{"formula": "Zr₃S₅Te", "case": "substitutional bromine on the sulfur site (BrS) (site 1 of 2) in a sheet, on 1 of 20 sublattice sites", "xc": "PBEsol", "calculated widest gap near the Fermi level [eV]": 0.653, "calculated gap between filled and empty levels [eV]": 0.000}
{"formula": "ZnWO₄", "sg": "P2₁/c, no. 14", "case": "(010) slab, 9.3 Å slab", "xc": "HSE06", "mean distance to the nearest neighbour [Å]": 1.822, "distance between the film's outermost nuclei [Å]": 9.653, "shortest distance between two atoms [Å]": 1.750}
{"formula": "ordered Ba₀.₅Sr₀.₅CaZnN₂", "sg": "Amm2, no. 38", "xc": "r2SCAN", "hole mass (harmonic mean over directions) [m_e]": 0.733, "shear modulus (Hill average) [GPa]": 31.15, "Young's modulus (Hill average) [GPa]": 81.49, "energy of mixing from SrCaZnN2 and BaCaZnN2 in the I4mm structure [meV/atom]": 13.40, "Poisson's ratio (Hill average)": 0.308, "longitudinal speed of sound in a polycrystal [km/s]": 5.068}
{"formula": "ZrCoSi₃", "sg": "Cmmm, no. 65", "case": "(100) slab, 5.7 Å slab", "xc": "HSE06", "remark": "doubtful: it includes the strain energy of another functional's geometry", "surface energy [J/m²]": 2.13}
{"formula": "RbNa₂TaSe₄", "sg": "I4̄2m, no. 121", "xc": "HSE06", "calculated band gap [eV]": 2.91}
{"formula": "YFe₂BSi", "sg": "I4mm, no. 107", "case": "(100) slab, 7.4 Å slab", "xc": "HISS", "density of states within about 0.2 eV of the Fermi level [states/eV per atom]": 0.290, "spin polarisation near the Fermi level [%]": 29.46, "largest spin moment on one atom [μB]": 2.877}
{"formula": "Mg4Hf3ZrRh4Ga4", "sg": "P-43m", "xc": "PET-OMat-S (machine-learned potential)", "transverse speed of sound in a polycrystal [km/s]": 2.204, "elastic Debye temperature [K]": 285.9}
{"formula": "Y₃Sc₂AlN₆", "sg": "C2/m, no. 12", "case": "neutral nitrogen vacancy defect (VN) (site 1 of 2), simulation box of 36 atoms", "xc": "r2SCAN", "mean outward shift of the defect site's first shell of neighbours [Å]": 0.089, "largest shift of a host atom [Å]": 0.215}
{"formula": "Cd₂HgZn₃S₆", "sg": "P3m1, no. 156", "case": "substitutional copper on the zinc site (CuZn) (site 1 of 3), on 1 of 12 sublattice sites", "xc": "r2SCAN", "lattice constant a [Å]": 3.956, "lattice constant c [Å]": 19.78, "mean distance from the doped site to its 4 nearest neighbours [Å]": 2.341, "change in volume per atom [%]": -0.446}
{"formula": "Ta₅Ru₆Pt", "sg": "Immm, no. 71", "xc": "r2SCAN", "formation energy [eV per atom]": -0.43}
{"formula": "Y₃Co₂", "sg": "P3̄m1, no. 164", "case": "(101̄1) slab, 9.8 Å slab", "xc": "HSE06", "work function [eV]": 2.92}
{"formula": "Cs2InCrI5Cl", "sg": "I4mm", "xc": "MACE-MPA-0 (machine-learned potential)", "remark": "not the ground state", "highest zone-centre vibration of the computed cell [cm⁻¹]": 248.3}
{"formula": "B-Ta₂O₅", "case": "substitutional silver on the tantalum site (AgTa), on 1 of 8 sublattice sites", "xc": "r2SCAN+D3(BJ)-ATM", "substitution energy [eV]": 13.79}
{"formula": "LiAg3Cu2P2S8", "sg": "C2", "xc": "HSE06", "mean distance from Ag to its 4 nearest neighbours [Å]": 2.582, "mean distance from Li to its 4 nearest neighbours [Å]": 2.426}
{"formula": "Mg₂Au₂Ag", "sg": "P4/mbm, no. 127", "case": "neutral gold antisite on the magnesium site (AuMg), simulation box of 30 atoms", "xc": "HSE06", "density of states within about 0.4 eV of the Fermi level [states/eV per atom]": 0.256}
{"formula": "Ba₄SrGaAl₅", "sg": "P6̄m2, no. 187", "case": "neutral aluminum antisite on the barium site (AlBa) (14-fold site), 44-atom simulation cell, with respect to the elemental phases", "xc": "HSE06", "remark": "doubtful: it includes the strain energy of another functional's geometry", "formation energy [eV]": 1.16}
{"formula": "Li₄Sn₂S₅O", "sg": "Cm, no. 8", "xc": "MACE-MPA-0+D3(BJ) (machine-learned potential)", "formation energy [eV per atom]": -1.13}
{"formula": "Ca5Au4Ge", "sg": "P4/mmm", "case": "(110) surface, 5.0 Å film", "xc": "optB88-vdW", "remark": "doubtful", "density of states within about 0.2 eV of the Fermi level [states/eV per atom]": 0.566}
{"formula": "BeCu₂SiTe₄", "sg": "I4̄2m, no. 121", "case": "substitutional antimony on the tellurium site (SbTe), on 1 of 16 sublattice sites", "xc": "PBEsol", "calculated gap between filled and empty levels [eV]": 0.000}
{"formula": "RbBrF₂", "sg": "R3̄m, no. 166", "case": "(112̄0) slab, 9.1 Å slab", "xc": "HSE06", "calculated band gap [eV]": 4.72}
{"formula": "Pd₂Au₃Sn₂", "sg": "C2/m, no. 12", "case": "(001) slab, 7.7 Å slab", "xc": "HSE06", "work function [eV]": 4.52}
{"formula": "Li₂Sn₂Se₃", "sg": "P1̄, no. 2", "case": "substitutional gallium on the tin site (GaSn), on 1 of 10 sublattice sites", "xc": "HSE06", "calculated widest gap near the Fermi level [eV]": 0.474, "calculated gap between filled and empty levels [eV]": 0.000}
{"formula": "CoPt₃Ni₂", "sg": "C2/m, no. 12", "case": "(100) slab, 19.4 Å slab", "xc": "PBEsol+SOC", "net magnetic moment [μB per atom]": 0.70}
{"formula": "TaAu₂Cu", "sg": "P4mm, no. 99", "xc": "r2SCAN", "formation energy [eV per atom]": -0.01}